First-principles data

At the PBEsol level, the YAlN2 (11-20) surface (space group No. 160) (d_slab = 6.8 Å) (remark: doubtful: it includes the strain energy of another functional's geometry) shows a surface energy of 1.0 J/m2.

According to WC, the Ga2CO (11-20) surface (space group No. 160) (d_slab = 8.2 Å) (remark: doubtful: it includes the strain energy of another functional's geometry) has a surface energy of 1.4 J/m2.

At the PW91 level, the Au3Cd (111) surface (space group No. 221) (d_slab = 4.9 Å) (remark: doubtful: it includes the strain energy of another functional's geometry) shows a surface energy of 0.6 J/m2.

When MgO (Fm-3m) is measured, the surface energy is 1.2 J/m² (experimental). According to PBEsol, the (110) surface of MgO (space group Fm-3m) (16.4 Å film) has a surface energy of 2.3 J/m2.

Experimentally, Co (Fm-3m) has a mean surface energy of 2.282 J/m² (high temperature, near melting point). At the PBEsol level, the face-centered cubic cobalt (111) surface (d_slab = 12.2 Å) (remark: doubtful: it includes the strain energy of another functional's geometry) shows a surface energy of 2.4 J/m2.

Measurements on TiO2 (brookite, Pbca) find a mean surface energy of 1 J/m² (calorimetry). According to PBEsol, the brookite titanium dioxide (010) surface (space group No. 61) (d_slab = 4.6 Å) has a surface energy of 0.8 J/m2.

According to PET-OMat-S (machine-learned potential), the ordered GaAs0.8Sb0.2 (100) surface (space group No. 44) (d_slab = 4.1 Å) has a surface energy of 0.4 J/m2.

According to PBEsol, the In2GaP3 (11-20) surface (space group No. 156) (d_slab = 8.1 Å) has a surface energy of 0.7 J/m2.

At the WC level, the TiMo (010) surface (space group No. 65) (d_slab = 11.6 Å) (remark: doubtful: it includes the strain energy of another functional's geometry) shows a surface energy of 2.4 J/m2.

At the PBEsol level, the Al3Ni (111) surface (space group No. 221) (d_slab = 13.3 Å) (remark: doubtful: it includes the strain energy of another functional's geometry) shows a surface energy of 0.8 J/m2.

According to PBE, the orthorhombic iron tetraboride (010) surface (d_slab = 7.9 Å) (remark: doubtful: it includes the strain energy of another functional's geometry) has a surface energy of 3.6 J/m2.

According to LDA, the ferroelectric lithium niobate (11-20) surface (space group No. 161) (d_slab = 7.8 Å) (remark: doubtful: it includes the strain energy of another functional's geometry) has a surface energy of 1.5 J/m2.

According to LDA, the (001) surface of Ni3Sn4 (space group C2/m) (10.2 Å film) (remark: doubtful: it includes the strain energy of another functional's geometry) has a surface energy of 1.1 J/m2.

At the PET-OMat-S (machine-learned potential) level, the PtPdSi2 (100) surface (space group No. 31) (d_slab = 10.6 Å) shows a surface energy of 1.3 J/m2.

At the PET-OMAD-S (machine-learned potential) level, the GeSiCSn (11-20) surface (space group No. 160) (d_slab = 7.5 Å) shows a surface energy of 1.2 J/m2.

In the lab, SiO2 (phase not stated) shows a mean surface energy of 0.287 J/m². According to SevenNet-0+D3(BJ) (machine-learned potential), the (001) face of moganite (silica) (space group No. 15) (d_slab = 3.4 Å) has a surface energy of 0.9 J/m2.

According to EAM (force field), the AgCo3 (111) surface (space group No. 221) (d_slab = 8.5 Å) has a surface energy of 1.4 J/m2.

At the PBE level, the Ga2GeSiO7 (010) surface (space group No. 8) (d_slab = 12.4 Å) (remark: doubtful: it includes the strain energy of another functional's geometry) shows a surface energy of 1.0 J/m2.

According to LDA, the AgAuSSe (11-20) surface (space group No. 160) (d_slab = 6.0 Å) has a surface energy of 0.2 J/m2.

At the PET-MAD-S 1.6 (machine-learned potential) level, the FeB-type hafnium monosilicide (100) surface (d_slab = 13.8 Å) shows a surface energy of 2.7 J/m2.

According to PBEsol, the Mg5ZnO6 (100) surface (space group No. 12) (d_slab = 19.0 Å) has a surface energy of 1.0 J/m2.

According to PBEsol, the Pb4GeSeTe4 (11-20) surface (space group No. 160) (d_slab = 8.8 Å) has a surface energy of 0.3 J/m2.

According to PBEsol, the (100) surface of PdNiSi2 (space group Pmn21) (10.2 Å film) has a surface energy of 1.8 J/m2.

According to r²SCAN+D3(BJ), the hexagonal antiperovskite NaBa3N (11-20) surface (d_slab = 8.3 Å) (remark: doubtful: it includes the strain energy of another functional's geometry) has a surface energy of 0.3 J/m2.

At the PBEsol level, the RhPt (110) surface (space group No. 123) (d_slab = 7.7 Å) shows a surface energy of 2.4 J/m2.

According to PBEsol, the (010) face of iron arsenic sulfide (FeAsS) (space group No. 14) (d_slab = 5.6 Å) (remark: doubtful) has a surface energy of 1.4 J/m2.

At the PET-OMAD-S (machine-learned potential) level, the Ag3Sn (100) surface (space group No. 59) (d_slab = 4.8 Å) shows a surface energy of 0.8 J/m2.

At the BLYP level, the ScInO3 (11-20) surface (space group No. 161) (d_slab = 5.4 Å) (remark: doubtful: it includes the strain energy of another functional's geometry) shows a surface energy of 1.1 J/m2.

At the MACE-MPA-0 (machine-learned potential) level, the MoSi3C4 (11-20) surface (space group No. 156) (d_slab = 4.7 Å) shows a surface energy of 2.3 J/m2.

At the LDA (VWN) level, the NaTl-type LiCd (111) surface (space group No. 227) (d_slab = 3.8 Å) (remark: doubtful: it includes the strain energy of another functional's geometry) shows a surface energy of 1.2 J/m2.

At the LDA level, the (001) face of calcium carbide (CaC2) (space group No. 139) (d_slab = 6.3 Å) (remark: doubtful: it includes the strain energy of another functional's geometry) shows a surface energy of 0.9 J/m2.

According to PET-OMat-S (machine-learned potential), the (100) surface of PbSn4Se5 (space group I4/mmm) (8.5 Å film) has a surface energy of 0.2 J/m2.